r2SCAN meta-GGA run on amorphous InGaZnO₄ with a low mass density of 5.53 g cm⁻³, In atom (neighbours O at 2.09, 2.10, 2.13, 2.19 and 2.21 Å; H at 2.23 Å; nearest metal Ga at 2.95 Å; 2.23 Å from the defect) at an O vacancy holding two H (charge +1; as two H on metals; the missing O was bonded to 2 In, 1 Ga and 1 Zn; nearest metals Ga at 1.7 Å, Zn at 2.0 Å, In at 2.6 Å, In at 2.9 Å and Ga at 3.1 Å) (remark: a learned potential made the glass; the structure isn't a minimum in HSE06; this form is never the stable one in HSE06) finished: site-projected s spin magnetisation (PAW sphere) = -0.002 electrons, n_p↑ − n_p↓ within the atomic PAW sphere = -0.002 electrons, atomic d spin population ρ_d within the PAW radius = 0.004 electrons